Computed values

formula; symmetry; functional; volume [Å³ per atom]
monoclinic Pd3InAl; P21/m; r²SCAN; 16.4
TcI3Cl; C2/m; r2SCAN+rVV10; 32.4